Calculated properties

| Compound | Space group | Theory | Remark | Calculated band gap [eV] |
|---|---|---|---|---|
| K$_3$Cd$_2$PtO$_6$ | C2/m, #12 | HSE06 | - | 0.00 |
| C6H10N4O8S2Zn | P-1 | GW (G0W0 from r2SCAN) | - | 7.88 |
| Fr$_2$TlCuI$_6$ | Fm-3m, #225 | HSE06 | - | 0.00 |
| Ba$_4$PCl$_5$ | Immm, #71 | HSE06 | - | 2.33 |
| CsAg$_2$InCl$_6$ | R3, #146 | HSE06 | - | 3.07 |
| CaRhF$_6$ | R-3, #148 | HSE06 | - | 2.23 |
| C$_{24}$H$_{22}$Cl$_2$CoN$_6$O$_2$ | P-1, #2 | r2SCAN+rVV10 | - | 1.64 |
| Mn$_2$FeRuN$_4$ | P1, #1 | r²SCAN | - | 0.00 |
| C12H14N2O3 | P-1 | HSE06 | - | 2.74 |
| BaSrGa$_4$O$_8$ | Imm2, #44 | HSE06 | - | 4.94 |
| HoYGeI$_2$ | P3m1, #156 | r2SCAN+rVV10 | 4f levels left out | 0.31 |
| YBiMoO$_6$ | P-31c, #163 | HSE06 | - | 1.82 |
| MgZn$_2$MnS$_4$ | I-42m, #121 | HSE06 | - | 3.36 |
| Na$_4$Au$_2$BiSb | Amm2, #38 | HSE06 | - | 0.67 |
| Ti$_5$VS$_{10}$ | P-1, #2 | HSE06 | - | 0.24 |
| monoclinic Ag2TeSeS2 | Cc | r2SCAN+rVV10 | - | 1.06 |